| Formula | System | Method | Remark | Result |
|---|---|---|---|---|
| intact N2 molecule in the interstitial space of amorphous In–Ga–Zn oxide (In/Ga/Zn = 1/3/2) | charge 0, as an N2 molecule, with N bonded to no metal, and N bonded to no metal | DFT-r2SCAN | a learned potential made the glass | d(N–N) 1.093 angstrom; harmonic wavenumber of the highest localised defect vibration (host immobilised) 2403 cm^-1; mean atoms-in-molecules (AIM) charge of that nitrogen -0.03 e |
| 4.5×10²⁰ cm⁻³ N-doped SiC (polytype 3C, F-43m, C-site dopant fraction 0.926%) | periodic array of neutral dopants, at the undoped r2SCAN lattice, no spin-orbit coupling | LAK on r²SCAN geometries | not checked against measurements | electron Fermi energy (E_F − E_c) with the donors replaced by host atoms and their electrons compensated by jellium 0.296 eV |
| gas-phase dissociative electron attachment e⁻ + Ta(NtBu)Br3 → Ta(NtBu)Br2⁻ + Br | - | r²SCAN-D4//ωB97X-D3(BJ) | not checked against measurements; a ground state's spin is unsure | thermochemical onset at 0 K 2.89 eV |
| atomic H adsorbed on bare Mo(110) | coverage 0.89 per nm² | r²SCAN+rVV10 | - | shortest interfacial H-Mo bond, adsorbate H to substrate Mo 1.93 angstrom |
| reaction Ir(EtCp)(chd)(g) + 69/2 N2O(g) → Ir(s) + 13 CO2(g) + 69/2 N2(g) + 17/2 H2O(g) | chd: 1,3-cyclohexadiene | optB88-vdW//rev-vdW-DF2 | this method missed its lab check, putting depositions too far uphill | E_elec(products) − E_elec(reactants) -84.64 eV; ΔG_rxn (200 °C, each gas at 1 bar) -101.01 eV; ΔG_rxn (300 °C, each gas at 1 bar) -104.10 eV; ΔG_rxn (400 °C, each gas at 1 bar) -107.25 eV |
| wurtzite-structure Al0.75Sc0.25N with 16.7% of its cation sites occupied by Ga | (0001) film at 0% biaxial strain, one quasi-random Al28Sc12Ga8N48 cell, lowest unconstrained path found for polarization reversal in 48 formula units | r²SCAN+rVV10 | not checked against measurements | polarization switching barrier 81.0 meV per formula unit |
| amorphous HfO2 surface with an OH density of 6.7 nm⁻² | reaction MoO2Cl2 → MoO2Cl* + Cl* at a full inhibitor layer of acetylacetone (enol) (bound by Hacac + OH* → C5H7O2* + H2O; 3.3 per nm²), less one molecule per cell,, 1.19 nm² cell, gas at 10 Pa | transition-state theory on rev-vdW-DF2//r²SCAN+rVV10 | not checked against measurements; from a constrained structure, not a true saddle; one patch of a glass that a learned potential made; the top may be a constrained point on the way into the layer; with estimated vibrations | base-10 logarithm of the unimolecular rate constant from the adsorbed state in s⁻¹ at 400 °C 3.2 |
| gas-phase reaction [Lu(OiPr)3]2 → 2 Lu(OiPr)3 | - | PBE0-D3(BJ) | not checked against measurements | ΔH_diss(298 K) 308.7 kJ/mol; reaction entropy at 298 K and 1 bar 281 J/(mol K) |
| amorphous In-Ga-Zn oxide (In:Ga:Zn = 5:1:3) | O atom (bonded to 2 In, 1 Ga and 1 Zn at 1.89 to 2.27 Å), defect-free, quenched sample 3 | r²SCAN with semicore states | such values missed their lab check; a learned potential made the glass | ¹⁷O NMR quadrupolar coupling parameter C_Q 2.02 MHz |
| an isolated pair of neutral Ar and La atoms | lowest electronic state found, positive if the La end is positive | scalar-relativistic r²SCAN | - | dipole moment at a separation of 0.6 Å -0.94 D; dipole moment at a separation of 0.7 Å -0.37 D; dipole moment at a separation of 0.8 Å 1.02 D; dipole moment at a separation of 0.9 Å 1.65 D; dipole moment at a separation of 1 Å 3.01 D; dipole moment at a separation of 1.1 Å 3.77 D |
| clean copper (111) surface | reaction AlMe2(OiPr) → AlMe(OiPr)* + Me* (AlMe2(OiPr) = isopropoxodimethylaluminium) at a full inhibitor layer of acetic acid (bound by AcOH → C2H3O2* + ½ H2; 6.7 per nm²), 1.48 nm² cell | r²SCAN+rVV10 | not checked against measurements; a higher saddle may lie on the way; an unconfirmed saddle; the inhibitors move aside, over an unknown barrier | transition-state energy relative to the separated reactants 0.17 eV; E_a from the adsorbed state 0.95 eV; shift of the transition-state energy by the inhibitor, inhibited less uninhibited surface, each at its best site 1.41 eV |
| gaseous ZrCl(OMe)3 | - | PBE0-D3(BJ) | - | dipole moment of the molecule, μ 3.75 D; orbital energy of the HOMO -8.05 eV; calculated H-L gap 7.62 eV; zero-point energy (ZPE) 329.5 kJ/mol; standard molar entropy at 298 K 491 J/(mol K); ω of the strongest IR band (harmonic) 1208 cm^-1 |